First-principles data

According to MACE-MPA-0 (machine-learned potential), monoclinic K2NbCl2Br4 in C2/m has a formation energy per atom of -1.55 eV atom⁻¹. According to HSE06, tetragonal MgLi4P2 in P42/mnm (remark: doubtful: it includes the strain energy of another functional's geometry) has a formation energy per atom of -0.69 eV atom⁻¹. According to LDA, hexagonal ScAuGa in P-62m (remark: doubtful: it includes the strain energy of another functional's geometry) has a formation energy per atom of -0.80 eV atom⁻¹. According to rVV10, orthorhombic V2Mn3Al in Cmmm (remark: doubtful: it includes the strain energy of another functional's geometry) has a formation energy per atom of -0.23 eV atom⁻¹.